Computed values

* WMoSi4N8 (P-6m2): r2SCAN+rVV10 crystal density 5.81 g/cm^3, energy relative to competing phases -3 meV atom⁻¹, cohesive energy per atom 6.31 eV/atom
* Li7AlSi2 (R-3m): DFT-PBE crystal density 1.50 g/cm^3, energy relative to competing phases 8 meV atom⁻¹, cohesive energy per atom 2.62 eV/atom, density of states at the Fermi level 0.14 per eV per atom
* monoclinic La2NiMnO6: DFT-r2SCAN crystal density 6.99 g/cm^3, energy relative to competing phases -45 meV atom⁻¹, cohesive energy per atom 6.12 eV/atom
* SrPa2O6 (P6_3/mmc): DFT-r2SCAN crystal density 8.35 g/cm^3, cohesive energy per atom 7.29 eV/atom
* K2MgZrS4 (P2/m): r2SCAN+rVV10 crystal density 2.93 g/cm^3, energy relative to competing phases 1 meV atom⁻¹, cohesive energy per atom 4.47 eV/atom
* Li3Mg2OsO6 (Fddd): DFT-r2SCAN crystal density 5.46 g/cm^3, energy relative to competing phases -19 meV atom⁻¹, cohesive energy per atom 4.98 eV/atom
* Ba2CrF6 (Pmmm): r2SCAN+U crystal density 3.72 g/cm^3
* RbSiBO4 (P31c): DFT-PBE crystal density 3.53 g/cm^3, energy relative to competing phases 59 meV atom⁻¹, cohesive energy per atom 5.89 eV/atom
* Mg2Al2Se3S2 (P-3m1): r2SCAN+rVV10 crystal density 3.39 g/cm^3, energy relative to competing phases 1 meV atom⁻¹, cohesive energy per atom 4.14 eV/atom
* Li2TlFeO4 (I-42m): DFT-r2SCAN crystal density 5.83 g/cm^3, energy relative to competing phases 55 meV atom⁻¹, cohesive energy per atom 4.22 eV/atom
* K3MoF6 (Fm-3m): r2SCAN+U crystal density 2.96 g/cm^3 [experimental value: density = 3.23 g/cm³ ((NH4)3FeF6 type)]
* ScCrS3 (R-3): DFT-r2SCAN crystal density 3.36 g/cm^3, energy relative to competing phases 57 meV atom⁻¹, cohesive energy per atom 4.84 eV/atom
* TlMgGaO4 (R3m): DFT-r2SCAN crystal density 7.05 g/cm^3, energy relative to competing phases 40 meV atom⁻¹, cohesive energy per atom 4.43 eV/atom
* Sm2SF4 (R-3m): DFT-PBE crystal density 6.49 g/cm^3, energy relative to competing phases 31 meV atom⁻¹
* BaAuAl2Ge (I4mm): DFT-PBE crystal density 6.71 g/cm^3, energy relative to competing phases -33 meV atom⁻¹, cohesive energy per atom 3.67 eV/atom, density of states at the Fermi level 0.30 per eV per atom
* Li3EuCu5 (R32): DFT-r2SCAN crystal density 5.83 g/cm^3, energy relative to competing phases 38 meV atom⁻¹, cohesive energy per atom 2.97 eV/atom, density of states at the Fermi level 0.43 per eV per atom